compound & space group & case & method & remark & result \\
\hline
KSn₂AsBr₂ (112̄0) surface & P6̄m2 & 8.3 Å film & r2SCAN meta-GGA & - & surface energy 0.22 J/m² \\
TiO$_2$ & - & (001)-cut slab, slab thickness of about 9 Å & HSE06 hybrid DFT & - & electron affinity 3.42 eV \\
orthorhombic RuB$_2$ & - & iron substituting for ruthenium (FeRu), 1 in every 8 substituted & SevenNet-0 (machine-learned potential) & - & substitution energy 0.49 eV \\
Al$_2$Au & I4/mcm & neutral aluminum vacancy (VAl), 24-atom host supercell & DFT (PBEsol) & - & density of states within about 0.4 eV of the Fermi level 0.362 states/eV per atom \\
Li$_9$Bi$_2$Sb & Immm & - & DFT (PBEsol) & - & longitudinal speed of sound in a polycrystal 3.712 km/s; transverse speed of sound in a polycrystal 2.304 km/s; elastic Debye temperature 289.0 K \\
hexagonal MgB$_2$ & - & (11$\bar{2}$0) face, 7.7 Å thick layer & DFT (PBEsol) & - & work function 4.47 eV \\
CSi3 & P3m1 & (11-20) surface, 6.8 Å film & RPBE & doubtful: it includes the strain energy of another functional's geometry & surface energy 0.51 J/m² \\
GaPb$_2$Sn$_2$ & P2/c & - & DFT (PBEsol) & - & density of states within about 0.2 eV of the Fermi level 0.460 states/eV per atom \\
TiCuAl$_2$ & Pmn2$_1$ & (1 0 0) face, 4.1 Å thick layer & DFT-LDA & - & surface energy 1.81 J/m² \\
Ti$_2$MoAl & Fm$\bar{3}$m & (1 1 0) face, 6.7 Å thick layer & DFT (PBEsol) & - & density of states within about 0.2 eV of the Fermi level 1.115 states/eV per atom \\
AuCuFe2Bi2 & P-4m2 & (001) surface, 7.6 Å film & DFT (PBE) & - & mean distance to the nearest neighbour 2.704 Å; distance between the film's outermost nuclei 5.177 Å; shortest distance between two atoms 2.631 Å \\
δ-GaSe & P6$_3$mc & 2D slab, 2L & r2SCAN+D3(BJ) & - & mean distance to the nearest neighbour 2.446 Å; height between the outermost atoms 12.80 Å; mean spacing of the layers 8.053 Å \\
In$_5$AlP$_6$ & Pm & - & PET-OMat-S (machine-learned potential) & - & volume 25.4 Å³ per atom \\
ordered Sc$_{0.75}$Al$_{0.25}$N & C2/m & (0 1 0) face, 4.6 Å thick layer & DFT-LDA & - & electron affinity 3.60 eV \\
orthorhombic LiNO₂ & Imm2 & - & r2SCAN0 & - & calculated band gap 5.03 eV \\
ordered Ga$_{0.75}$Al$_{0.25}$P$_{0.5}$As$_{0.5}$ & Cm & (0 1 0) face, 5.9 Å thick layer & revPBE & - & ionization energy 5.20 eV \\